Computed values

Compound & Space group & System & Method & Remark & Result \\
\hline
post-reactive complex for TiCl4 + AlH3 → TiHCl3 + AlH2Cl (ligand exchange, gas phase) & - & calculated as a singlet & ωB97X-D3(BJ) & - & r_Ti–Cl (bond cleaved in the reaction) 4.07 Å; Mayer bond order of the Ti–Cl bond broken in the reaction 0.02; r_Al–H (bond cleaved in the reaction) 3.35 Å; Mayer bond order of the Al–H bond broken in the reaction 0.00; titanium–hydrogen distance for the bond that the reaction forms 1.64 Å; titanium-hydrogen bond order from Mayer analysis for the bond that the reaction forms 0.93 \\
amorphous SiO2 surface bearing 4.1 OH per square nanometre & - & etch step (*O)2Si(OH)2 + HF(g) → (*O)2SiF(OH) + H2O(g) (HF replacing OH, with a neighbouring group of the surface as the proton's relay), starting geometry around one Si atom: Si-O bonds of 1.60, 1.63, 1.64 and 1.64 Å, in a cell of 1.45 nm² & transition-state theory on RPBE//r²SCAN+rVV10 & r2SCAN+rVV10 missed its lab check on barriers; one patch of a glass that a learned potential made; one site of one small amorphous model; the surface is metastable, as it has a lower form & log10(rate/s⁻¹) per free site, from the gas at 1 Torr and 250 °C -3.7; log10(rate/s⁻¹) per free site, from the gas at 1 Torr and 600 °C -1.6; log10 of the first-order rate constant in s⁻¹ for reaction of the adsorbed reactant at 25 °C -5.1; log10 of the first-order rate constant in s⁻¹ for reaction of the adsorbed reactant at 250 °C 1.9; log10 of the first-order rate constant in s⁻¹ for reaction of the adsorbed reactant at 600 °C 5.5 \\
gas-phase reaction SiH3(NSi2H6) + H2O → SiH3(OH) + disilazane & - & NSi2H6: disilylamido & ωB97M(2)//PBE0-D3(BJ) & not checked against measurements; the barrier from the reactants' complex may be much higher & enthalpy of activation, ΔH‡, at T = 298 K for a single step, with separated reactants as the zero of enthalpy 111.5 kJ mol⁻¹ \\
ZnO & P63mc & I2 stacking fault on (0001), in a short supercell & r2SCAN & this method missed its lab check on alloys & planar fault energy 67.8 mJ/m² \\